DFT results

According to HSE06 ΔSCF on r2SCAN+rVV10 geometries, an O atom (bonded to C; O-C 1.18 Å) of intact adsorbed Co(CO)3(NO) on adsorbate-free Si(100) with buckled Si-Si dimers in a p(2×2) arrangement (surface coverage 0.85 nm⁻²) (remark: not checked against measurements; less sure, as electrons probably drifted into a level that the hole pulls down) has an O 1s core-level shift with respect to C-bound O in gaseous Co(CO)3(NO) of -3.37 eV.
According to r2SCAN+rVV10, Ti_S in free-standing monolayer 1T-SnS2 (remark: the same atoms are lower as another defect; such values missed their lab check) has a (0/+1) donor level above the valence band of 1.23 eV, a (0/+1) donor level below the conduction band of 0.72 eV, a Fermi-level position of the +1/0 charge-state transition, with the vacuum level as zero of -5.88 eV, a (-1/0) acceptor level above the valence band of 1.83 eV, a (-1/0) acceptor level below the conduction band of 0.12 eV and a Fermi-level position of the 0/-1 charge-state transition, with the vacuum level as zero of -5.28 eV.
At the a collision-limit estimate on ωB97M-V//PBE0-D3(BJ) level, the gas-phase reaction GeCpCl3 → GeCl3 + Cp (remark: not checked against measurements) shows an upper bound on log10(k∞/s⁻¹) at 200 °C of -7.5, an upper bound on log10(k∞/s⁻¹) at 300 °C of -2.7 and an upper bound on log10(k∞/s⁻¹) at 400 °C of 0.6.
At the r2SCAN on r2SCAN+rVV10 geometries level, one CO2 molecule in H-containing amorphous SiBCN (8 at.% H, simulated as Si28B24N54C8H10) (most stable site in a single supercell, center 2.62 Å from the nearest unperturbed host atom, shortest guest–host distance d(O–H) = 2.07 Å) (remark: not checked against measurements; the glass is a bond-switching model; for the intact gas, which may also react with the glass) shows an E(host + dissolved gas) − E(host) − E(free gas) of 0.09 eV.
According to rev-vdW-DF2, decomposition of adsorbed SiCl2N(CH3)2 to adsorbed N(CH3)2 and adsorbed SiCl2 on Co/Si-terminated CoSi(100) (remark: this method missed its lab check) has an intrinsic activation energy of the surface step, from the adsorbed reactant of 0.84 eV.
At the LC-ωPBE-D3(BJ)/SMD//B3LYP-D4 with no outer waters level, the aqueous equilibrium [Ge(OH)5]⁻ + C4H6O6 ⇌ [Ge(C4H4O6)(OH)3(H2O)]⁻ + H2O (ligand, in any protonation state: L-tartrate) (remark: not checked against measurements, and ωB97M-V/SMD's mean absolute error on binding constants is 8.1 log units) shows a log10 equilibrium constant (25 °C) of 9.1.
According to r2SCAN-D4//ωB97X-D3(BJ), gaseous Mo(NCMe) (name: (acetonitrile)molybdenum) (remark: not checked against measurements) has an adiabatic ionization energy (rearranged cation) of 5.80 eV and an electron affinity at the fixed neutral geometry of 0.48 eV.
According to r2SCAN meta-GGA, Sn substituting for Ni at the Σ3 (112)[1-10] symmetric tilt grain boundary in CsCl-type NiAl (solute coverage 4.98 atoms/nm²) (remark: the solute changed the boundary's structure) has a shortest Sn-Ni contact of 2.59 angstrom, a shortest Sn-Al contact of 2.66 angstrom and a solute-induced expansion normal to the boundary (relative to the clean boundary) of 1.13 angstrom.
At the PBE0-D3(BJ)//ωB97X-D3(BJ) level, gaseous TiMeCl (name: chloro(methyl)titanium) (remark: not checked against measurements) shows a vertical IE of 7.58 eV, an IP_ad of 7.32 eV and an electron affinity at the fixed neutral geometry of 0.74 eV.
At the rev-vdW-DF2 level, the band of the O-H stretch of weakly hydrogen-bonded OH bonded to Hf and Si (one mode per cell) at the reacting site after the step O-HfCl3* + H2S → O-HfCl2(SH)* + HCl (earlier: HfCl4 binds at O-H and loses Cl as HCl) on α-cristobalite SiO2(101) with a single-silanol density of 4.9 nm⁻² (cell covering 1.6 square nanometres) (remark: such values missed their lab check in r2SCAN+rVV10; the product may have lower forms) shows a harmonic vibrational wavenumber ν̃ of 3453 1/cm.
At the r2SCAN-D4/SMD//B3LYP-D4 level, the aqueous cleavage of the Si-O bond of Si((CH2)3NH2)(OH)2-OSiH3 (a cluster model of a low-k film or a silane's monolayer) by F⁻ (3 added explicit waters, c(etchant) = 1 mol/L, along the associative path) (remark: this method missed its lab check) shows a Gibbs energy of activation at 25 °C taken as the largest increase from the reactants or any preceding minimum of 67.5 kJ mol⁻¹ and a log10 k (Eyring, per bond, k in s⁻¹, 25 °C, 1 M etchant) of 1.0.
According to r2SCAN+rVV10, layered hexagonal (held flat) AlN with Zn on 12.5% of the cation sites and Hf on 12.5% of the cation sites (stress-free, one quasi-random Al36Zn6Hf6N48 cell) has an Al effective coordination number of 4.4, an average length of bonds to Al of 1.949 angstrom, a Hf effective coordination number of 4.7, an average length of bonds to Hf of 2.079 angstrom, a Zn effective coordination number of 4.6 and an average length of bonds to Zn of 2.085 angstrom.